First-principles data

r²SCAN predicts that a neutral Mn-on-S antisite in BaMnS2O8 (R-3) (36-atom cell) has a net spin moment of the cell of 16 μB and a largest spin moment on one atom of 4.247 μB.
r²SCAN gives an As substitutional on N (As_N) (site 2 of 5) in rhombohedral Hf3N5TiZr (No. 160) (1/20 substitution) a density of states within about 0.4 eV of the Fermi level of 0.324 states/eV per atom.
PET-OMat-S (machine-learned potential) gives tetragonal GaPdRuZr (No. 119) a bulk modulus of 167 GPa.
rev-vdW-DF2 gives Sn4SbAs3S2Te8 (Cm) a density of 6.090 g/cm³, a mean distance to the nearest neighbour of 2.888 Å, a lattice constant a of 34.50 Å, a lattice constant b of 4.211 Å, a lattice constant c of 7.320 Å and a β of the conventional cell of 102.2 °.
HSE gives the (100) surface of TaZn8 (I4/mmm) (8.2 Å film) (remark: doubtful: it includes the strain energy of another functional's geometry) a surface energy of 0.88 J/m².
SevenNet-l3i5 (machine-learned potential) gives LaAg (Pnma) a formation energy of -0.28 eV per atom.
r²SCAN gives the neutral C self-interstitial (C_i) in orthorhombic CSi15 (No. 35) (32-site supercell) a calculated widest gap near the Fermi level of 0.264 eV and a calculated gap between filled and empty levels of 0.264 eV.
r²SCAN gives a neutral N antisite on the As site (N_As) in monoclinic AsB3NP (No. 8) (24-site supercell) a density of states within about 0.4 eV of the Fermi level of 0.069 states/eV per atom.
r²SCAN+D3(BJ) predicts that a Ti substitutional on Zr (Ti_Zr) in cubic BRh3Zr (No. 221) (Ti doping level: 12.5%) has a calculated gap between filled and empty levels of 0.000 eV.
LDA predicts that tetragonal CaGe2PtSi (No. 107) has a density of states within about 0.4 eV of the Fermi level of 0.317 states/eV per atom.
r²SCAN predicts that tetragonal AgCCa2Ir (No. 123) has a density of states within about 0.4 eV of the Fermi level of 0.338 states/eV per atom.
GGA-PBEsol predicts that a neutral vacancy on the Se sublattice (V_Se) in trigonal FeHf6Se2 (No. 157) (supercell size: 27 atoms, reference: pure elements) has a formation energy of 4.20 eV.
GGA-PBEsol predicts that Ba2InTe4 (P21/m) has a bulk modulus of 28 GPa.
GGA-PBEsol predicts that a Mg substitutional on Na (Mg_Na) (site 1 of 2) in monoclinic InNa2O4Rh (No. 10) (1/8 substitution) has a net spin moment of the cell of 1 μB and a largest spin moment on one atom of 0.626 μB.
HSE gives an Ag substitutional on Si (Ag_Si) in C54 titanium disilicide (No. 70) (1/24 substitution) a density of states within about 0.4 eV of the Fermi level of 0.330 states/eV per atom.
optPBE-vdW predicts that the (11-20) facet of rhombohedral BaPt3 (No. 166) (film thickness 4.5 Å) has a density of states within about 0.2 eV of the Fermi level of 0.682 states/eV per atom.
HSE gives an In substitutional on Sn (In_Sn) in trigonal Ir2La3PtSn3 (No. 157) (1/9 substitution) (remark: doubtful: it includes the strain energy of another functional's geometry) a substitution energy of 0.41 eV.
HSE gives a Cu substitutional on Ga (Cu_Ga) in rhombohedral AlGa2La4 (No. 166) (1/8 substitution) a substitution energy of 0.95 eV.
r²SCAN predicts that the (11-20) facet of hexagonal CNTaW (No. 187) (film thickness 4.4 Å) has a work function of 4.38 eV.
PET-OMat-S+D3(BJ) (machine-learned potential) predicts that a Na substitutional on Ca (Na_Ca) in tetragonal BaCaTe4 (No. 125) (1/8 substitution) has a substitution energy of 1.89 eV.
MS-PBEl gives the (11-20) facet of rhombohedral Ge4Se2SnTe3 (No. 160) (film thickness 8.3 Å) an electron affinity of 4.00 eV.
HISS+SOC gives Ti substituting for Nb in Nb2Mo2C3 (C2/m) (1 in 8) a density of states within about 0.4 eV of the Fermi level of 0.306 states/eV per atom.
GGA-PBEsol predicts that IrNi5 (Amm2) has a calculated band gap of 0.00 eV.
GGA-PBEsol predicts that the (110) facet of orthorhombic Cl2LiO4Sb3 (No. 38) (film thickness 3.7 Å) has an ionization potential of 5.62 eV.